DFT results

- Y2SrSe4 (Pnma): r2SCAN+rVV10 formation energy per atom -2.28 eV per atom
- InZr3 (P63/mmc): r²SCAN formation energy per atom -0.28 eV per atom
- TiTaN2 (P4/mmm): r²SCAN formation energy per atom -1.50 eV per atom
- TbCsTe4 (P4/nbm): r²SCAN formation energy per atom -1.13 eV per atom